Calculated properties

Calculations on orthorhombic (oIII, Pca2_1) HfO2 with 1.56% of its oxygen sites left vacant without charge compensation ((111) film at 0% biaxial strain, Hf32O63 cell, uniform polarization reversal through the tetragonal structure) with HSE06 on r2SCAN+rVV10 geometries yield a calculated bandgap (at the transition state) of 2.6 eV. With r2SCAN, we obtain for an In atom (bonded to 5 O at 2.00 to 2.50 Å) in In2O3 in the amorphous state (sample 1, generated by quenching, no defect introduced) (remark: such values missed their lab check, which had only other elements; a learned potential made the glass) a ¹¹⁵In quadrupolar coupling constant C_Q of -390 MHz and a η_Q of 0.17. With HISS, we obtain for a substitutional As impurity at the O site in low quartz (SiO2) (net magnetization 1 μB (q = 0), 0 μB (q = -1)) (remark: a lower state was found; such values missed their lab check) an E_em^vert (e⁻ capture, initial q = 0) of 2.06 eV, a vertical excitation energy from the defect level to the CBM, initial charge state -1 of 4.04 eV, a vertical transition energy for radiative hole capture, initial charge state -1 of 4.93 eV and a vertical photoionization energy for hole emission from charge state 0 of 6.92 eV. With PBEsol, we obtain for W at the coincidence interface of Rh(111) with O-terminated α-quartz SiO2(0001) (one solute atom per 0.81 nm², matched at 13:4 surface cells, rotated by 13.9°, SiO2 strained by -1.5% and -1.5%) (remark: not checked against measurements; an idealized interface, with no sites tried inside the SiO2) a segregation energy at the most stable site, relative to a substitutional site in bulk Rh (negative = favorable segregation) of -1.10 eV. With r2SCAN + one-dimensional multiphonon theory with HSE06 coupling, we obtain for a substitutional S impurity at the Si site in 4H-SiC (quasi-cubic Si site, spin moment 1 μB in charge state +1 and 0 μB in charge state 0) (remark: the same atoms are lower as another defect; other routes probably dominate; such values missed their lab check badly, and real capture can be far faster) a direct non-radiative multiphonon capture cross-section for electrons at room temperature, defect initially in charge state +1 of 7.7e-16 cm² and a direct multiphonon hole capture cross-section at room temperature, charge state 0 of 2.7e-22 cm². Calculations on cyclo[C(CH3)CH2CH2CH2CH2] adsorbed on Ir(211) with rev-vdW-DF2 (remark: this method missed its lab check) yield an E_form using CH4 gas and H2 gas as references of 3.22 eV. Calculations on splitting of chemisorbed SiHBr into adsorbed SiH and a bromine adatom on Si-terminated TaSi2(10-12) with harmonic transition-state theory on r2SCAN+rVV10//rev-vdW-DF2 (remark: the same calculation in rev-vdW-DF2 missed its lab check on barriers) yield a log10(k_rev/s⁻¹) at 300 °C, per site at unit coverages of 3.3. With HSE06, we obtain for V_O + N near the interface of a-SiO2 on a-InGaZnO4 (model 2) (a-InGaZnO4 side of interface 1, d = 2.3 Å) (remark: one site in one model; shallow levels aren't counted; includes a wider rearrangement of the stack) an equilibrium trap charge state with E_F at E_v of a-InGaZnO4 of 3 e and a q(E_F = E_CBM), a-InGaZnO4 of -1 e.